We ran DD-PBE0 on HSE06 geometries on Sb on Si's site next to a vacancy of Si in diamond cubic Si in Fd-3m (charge -2, spin 1/2, about D3d symmetry, nucleus: Si with 3 Si at 2.34 to 2.39 Å and 1 Sb at 2.82 Å, with the most spin, mean of 6 alike) (remark: probably depends on the cell's size; sensitive to the k-mesh) and found that its local spin population from Voronoi analysis is 0.067 electrons. When interstitial N in 3C-SiC in F-43m, #216 (3C polytype, charge +2, spin 1/2, about C2v symmetry, nucleus: Si with 4 C at 1.86 to 1.89 Å, 4.38 Å from the atom with the most spin, mean of 4 alike) is calculated with DFT-HSE06, the local spin population from Voronoi analysis is 0.005 electrons, the atomic s spin population ρ_s (PAW sphere) is 0.001 electrons and the N_p↑ − N_p↓ in the atom's PAW sphere is 0.003 electrons. When the F-F pair (F_{i}–F_{O}) in monoclinic HfO2 in P2_1/c, #14 (charge +1, spin 1/2, on the O site with 3 Hf at a mean 2.08 Å, about C1 symmetry, nucleus: Hf with 7 O at 2.05 to 2.24 Å, 3.06 Å from the atom with the most spin) is calculated with r2SCAN on HSE06 geometries (remark: a lower, rearranged state exists), the local spin population from Voronoi analysis is -0.006 electrons.